Simulation summary

## m-HfO2, complex formed by substitutional Si on the Hf site and substitutional Si on the Hf site, charge -1, spin 1/2, about C1 symmetry, nucleus: O with 1 Si at 1.68 Å and 2 Hf at 2.10 to 2.18 Å, 1.68 Å from the atom with the most spin
HSE06 hybrid DFT results
remark: this charge is never the stable one
site-projected net spin of p character (PAW sphere): 0.043 electrons

## α-Al2O3 (R-3c), Zn on Al's site next to Zn on Al's site, charge 0, spin 1, about Ci symmetry, nucleus: O with 3 Al at 1.83 to 1.97 Å and 1 Zn at 2.10 Å, 2.61 Å from the atom with the most spin, mean of 2 alike
HSE06 hybrid DFT results
remark: HSE06, which gave the structure, may spread the hole too far
site-projected net spin of p character (PAW sphere): 0.029 electrons